Simulation summary

We ran G0W0@r²SCAN on FeGa3 (space group P42/mnm) (on the r2SCAN structure) and found that its theoretical least direct gap is 0.84 eV.

When silver indium telluride (AgInTe$_{2}$) (space group I$\bar{4}$2d) (structure relaxed with r2SCAN+rVV10) is calculated with G0W0@r²SCAN, plus r²SCAN's shift by spin-orbit coupling, the theoretical least direct gap is 0.93 eV. Experiment gives it a smallest direct gap of 1.12 eV (300 K, absorption).

When Ba$_{2}$Ni$_{3}$O$_{8}$ (space group C2/m) is calculated with GW (G0W0@r²SCAN), the theoretical least direct gap is 1.74 eV, the quasiparticle weight at valence top is 0.65, the quasiparticle weight at conduction bottom is 0.66, the theoretical band gap with spin-orbit coupling is 1.55 eV and the theoretical least direct gap with spin-orbit coupling is 1.74 eV.

We ran r²SCAN+U+rVV10 on manganese(IV) sulfate (Mn(SO$_{4}$)$_{2}$) (space group P$\bar{1}$) and found that its theoretical least direct gap is 1.71 eV.

When ordered Ba$_{0.5}$Sr$_{0.5}$AgP (space group P$\bar{3}$m1) is calculated with GW (G0W0@r²SCAN), the theoretical least direct gap is 1.12 eV, the quasiparticle weight at valence top is 0.76, the quasiparticle weight at conduction bottom is 0.77, the theoretical band gap with spin-orbit coupling is 0.91 eV and the theoretical least direct gap with spin-orbit coupling is 1.11 eV.

We ran GW (G0W0@r²SCAN) on Cd$_{2}$OS (space group I$\bar{4}$2d) and found that its theoretical least direct gap is 1.48 eV.

When AgCuInGaSe$_{4}$ (space group I$\bar{4}$) is calculated with GW (G0W0@r²SCAN), the theoretical least direct gap is 0.99 eV, the theoretical band gap with spin-orbit coupling is 0.96 eV and the theoretical least direct gap with spin-orbit coupling is 0.96 eV.

When La2O(CN2)2 (space group C2/c) is calculated with GW (G0W0@r²SCAN), the theoretical least direct gap is 5.47 eV, the theoretical band gap with spin-orbit coupling is 5.23 eV and the theoretical least direct gap with spin-orbit coupling is 5.47 eV.

When Ag2ZnSiO4 (space group Pc) is calculated with GW (G0W0@r²SCAN), the theoretical least direct gap is 3.03 eV, the theoretical band gap with spin-orbit coupling is 2.87 eV and the theoretical least direct gap with spin-orbit coupling is 2.98 eV.

We ran HSE on ordered K$_{0.5}$Na$_{0.5}$O$_{2}$ (space group P2/c) and found that its theoretical least direct gap is 2.53 eV.

We ran HSE on LaCe2O4Br (space group P2/m) and found that its theoretical least direct gap is 2.04 eV.

When příbramite (CuSbSe2) (space group Pnma) is calculated with GW (G0W0@r²SCAN), the theoretical least direct gap is 1.26 eV, the theoretical band gap with spin-orbit coupling is 1.17 eV and the theoretical least direct gap with spin-orbit coupling is 1.20 eV. Experimentally, it has a band gap of 1.09 eV (approximate value).

When alpha-silver orthovanadate (r²SCAN-relaxed geometry) is calculated with G0W0@PBE, the theoretical least direct gap is 2.40 eV.

When MnOF$_{2}$ (space group P2$_{1}$/c) is calculated with HSE, the theoretical least direct gap is 1.98 eV.

We ran GW (G0W0@r²SCAN) on Cu2CdSiS4 (space group Pmn21) and found that its theoretical least direct gap is 2.35 eV, its theoretical band gap with spin-orbit coupling is 2.34 eV and its theoretical least direct gap with spin-orbit coupling is 2.34 eV. When it is measured, the band gap is 2.45 eV (orthorhombic).

We ran GW (G0W0@r²SCAN) on calcium hexafluorotitanate (CaTiF$_{6}$) (space group Fm$\bar{3}$m) and found that its theoretical least direct gap is 9.36 eV.

We ran GW (G0W0@HSE06) on AgCuHgGeS$_{4}$ (space group I$\bar{4}$) and found that its theoretical least direct gap is 1.32 eV, its theoretical band gap with spin-orbit coupling is 1.29 eV and its theoretical least direct gap with spin-orbit coupling is 1.29 eV.

We ran HSE on ScNb$_{6}$Cl$_{18}$ (space group R$\bar{3}$) and found that its theoretical least direct gap is 0.73 eV.

We ran GW (G0W0@r²SCAN) on zinc oxide (ZnO) (space group P6$_{3}$mc) and found that its theoretical least direct gap is 3.04 eV, its theoretical band gap with spin-orbit coupling is 3.02 eV and its theoretical least direct gap with spin-orbit coupling is 3.02 eV. Experiment gives ZnO (phase not stated) a band gap of 3.37 eV (direct, bulk, approximate). Experiment gives ZnO (wurtzite, P63mc) a band gap of 3.2 eV.

When MgCoFeO4 (space group P4122) is calculated with r²SCAN+U, the theoretical least direct gap is 2.52 eV.

When Sm$_{6}$IrBr$_{10}$ (space group P$\bar{1}$) is calculated with r²SCAN+rVV10 (remark: 4f levels left out), the theoretical least direct gap is 0.26 eV and the theoretical band gap with spin-orbit coupling is 0.17 eV.

We ran HSE on Sr2VWO6 (space group C2/m) and found that its theoretical least direct gap is 1.12 eV.

When ordered AgInTe$_{1.5}$Se$_{0.5}$ (space group C2) is calculated with GW (G0W0@r²SCAN), the theoretical least direct gap is 1.06 eV, the theoretical band gap with spin-orbit coupling is 0.92 eV and the theoretical least direct gap with spin-orbit coupling is 0.92 eV.

When monoclinic nickel diphosphide (r²SCAN-relaxed geometry) is calculated with G0W0@PBE, the theoretical least direct gap is 0.63 eV. As measured, it has a band gap of 0.5 eV (monoclinic, polycrystal, thermal gap, extrapolated to 0 K, resistivity versus temperature).

We ran G0W0@r²SCAN on La$_{3}$CuGeSe$_{7}$ (space group P6$_{3}$) (structure relaxed with r2SCAN+rVV10) and found that its theoretical least direct gap is 2.42 eV. Experiment gives La3CuGeSe7 (P63) a band gap of 2.0 eV (hexagonal, approximate value).

We ran r²SCAN+rVV10 on C31H24N9O (space group P1) and found that its theoretical least direct gap is 0.29 eV.

When rhodium(III) sulfide (Rh$_{2}$S$_{3}$) (space group Pbcn) (r²SCAN-relaxed geometry) is calculated with G0W0@r²SCAN, the theoretical least direct gap is 0.76 eV. In experiments on it, the band gap is 0.8 eV (orthorhombic, thermal gap).

We ran G0W0@r²SCAN on skutterudite cobalt triarsenide (r²SCAN-relaxed geometry) and found that its theoretical least direct gap is 0.34 eV. Measurements on it find a band gap of 0.25 eV (thermal gap, approximate).

We ran G0W0@r²SCAN on NaBa$_{2}$Cu$_{3}$S$_{5}$ (space group C2/m) (r²SCAN-relaxed geometry) and found that its theoretical least direct gap is 2.51 eV.

We ran GW (G0W0@r²SCAN) on Ti$_{2}$NiRuSb$_{2}$ (space group I$\bar{4}$2d) and found that its theoretical least direct gap is 0.83 eV, its theoretical band gap with spin-orbit coupling is 0.60 eV and its theoretical least direct gap with spin-orbit coupling is 0.82 eV.

When Tl2Fe2Cl7 (space group Cm) is calculated with r²SCAN+U+rVV10, the theoretical least direct gap is 1.86 eV.

When Ba$_{5}$Bi$_{3}$ (space group P6$_{3}$/mcm) is calculated with HSE, the theoretical least direct gap is 0.54 eV.